DFT results

## an O vacancy near the interface of amorphous Al2O3 on β-Ga2O3(-201), 5.4 Å into the amorphous Al2O3 from interface 2, at a site bonded to 3 Al
HSE06 results
remark: one site in one model; one charge is only metastable; not converged with the cell's size; a lower structure may be missing; this method missed its lab check
ε(+2/+1) − E_VBM(β-Ga2O3): 4.79 eV
transition level below conduction band of β-Ga2O3 (+2/+1): -0.59 eV
thermodynamic transition level ε(+2/+1) relative to the valence band maximum of amorphous Al2O3: 4.07 eV
CTL (+2/+1) depth below the a-Al2O3 CBM: 1.37 eV
ε(+2/0) − E_VBM(β-Ga2O3): 4.30 eV
transition level below conduction band of β-Ga2O3 (+2/0): -0.10 eV